compound; case; theory; remark; molecular adsorption energy (negative if bound) [eV]
TiN(100) (clean surface); "bis(ethylbenzene)molybdenum adsorbed on a full inhibitor layer of trimethoxy(propyl)silane (bound by Si(nPr)(OMe)3 → SiC5H13O2* + CH3O*; 1.7 per nm²), less one molecule per cell,, 1.78 nm² surface unit cell"; r2SCAN+rVV10; "not checked against measurements; its electronic state is in doubt"; -0.99
bare W(110); "H2 adsorbed on a full inhibitor layer of butanethiol (bound by BuSH → C4H9* + S* + ½ H2; 2.7 per nm²), 1.48 nm² cell"; RPBE//r2SCAN+rVV10; r2SCAN+rVV10 missed its lab check on layers' densities and losses; 0.04
amorphous SiO2 surface bearing 4.1 OH groups per nm²; "Mo(CO)6 adsorbed on a full inhibitor layer of butylphosphonic acid (bound by BuPO3H2 + OH* → PC4H10O3* + H2O; 3.4 per nm²), less one molecule per cell,, 1.45 nm² surface unit cell"; rev-vdW-DF2//r2SCAN+rVV10; "not checked against measurements; one patch of a glass that a learned potential made; the slab has a lower form"; -0.77
amorphous HfO2 surface bearing 6.7 OH groups per nm²; "HfCl4 adsorbed on a full inhibitor layer of butanethiol (bound by BuSH + OH* → C4H9S* + H2O; 3.3 per nm²), 1.19 nm² surface unit cell"; HSE06-D3(BJ)//r2SCAN+rVV10; "not checked against measurements; includes a rearrangement of the surface; one patch of a glass that a learned potential made"; -1.68
bare Mo(110) surface; phenylphosphonic acid adsorbed, 1.12 nm² surface unit cell; RPBE//r2SCAN+rVV10; not checked against measurements; -1.43
amorphous Si3N4 with 4.3 NH2 and 4.3 NH per 100 Å² of surface; bis(dimethylamino)dimethylsilane adsorbed, 1.16 nm² surface unit cell; ωB97M-V//r2SCAN+rVV10; "not checked against measurements; one patch of a glass that a learned potential made; the slab has a lower form"; -0.87
amorphous Al2O3 surface bearing 7.2 OH groups per nm²; "H2O adsorbed on a full inhibitor layer of ethanol (bound by EtOH + OH* → C2H5O* + H2O; 5.4 per nm²), 1.11 nm² surface unit cell"; optB88-vdW//r2SCAN+rVV10; "r2SCAN+rVV10 missed its lab check on layers' densities and losses; one patch of a glass that a learned potential made; the reference surface relaxed to a lower form; the slab has a lower form"; -0.83
bare Ru(0001) surface; "tetrakis(dimethylamido)hafnium adsorbed on a full inhibitor layer of benzotriazole (bound by benzotriazole → C6H5N3*; 1.9 per nm²), less one molecule per cell,, 1.57 nm² surface unit cell"; optB88-vdW//r2SCAN+rVV10; not checked against measurements; -2.08
bare Cu(111); "tetraisopropoxohafnium adsorbed on a full inhibitor layer of butanethiol (bound by BuSH → C4H9S* + ½ H2; 6.1 per nm²), 1.48 nm² cell"; r2SCAN+rVV10; not checked against measurements; -0.68